compound; space group; system; functional; remark; result
Ga2AlAs3; C2; (100) surface, 18.0 Å film; HSE06 hybrid DFT; -; computed lowest direct band-gap energy E_dir 1.545 eV
Mn2AsSb; P-6m2; (11-20) surface, 3.7 Å film; v2-sregTM; doubtful; near-EF spin polarization 0.88 %
tetragonal Ti2MoAu (110) surface; P4/mmm; 11.3 Å thick film; mBEEF; doubtful: it includes the strain energy of another functional's geometry; surface energy σ 2.0 J/m^2
orthorhombic HgPbSn4TeSSe4; Cmmm; -; r2SCAN meta-GGA; -; near-Fermi-level density of states (DOS, window half-width ≈ 0.4 eV) 0.237 states/eV per atom
CoNi; P-6m2; (11-20) surface, 7.4 Å film; DFT (PBEsol); -; net spin moment 1.2 μ_B/atom
hexagonal Sc3AlN2; P63/mmc; Va_Al⁰, 48-atom cell, chemical potentials of the pure elements; HSE06 hybrid DFT; doubtful: it includes the strain energy of another functional's geometry; E_f 2.4 eV
K6CuSi2O8; P-1; S substituting for O (site 3 of 4), 6.25% S; PBEsol+U+D3(BJ); -; "total magnetic moment per cell 2 Bohr magnetons; max. atomic spin moment ms 0.559 Bohr magnetons"
ZrTaCSn; P-3m1; -; PET-OMAD-S (machine-learned potential); -; "elastic stiffness c44 98.64 GPa; VRH Poisson's ratio 0.275; polycrystalline P-wave velocity 4.951 km/s; aggregate shear-wave velocity VS 2.757 km/s; Debye temperature (elastic) 359.7 K"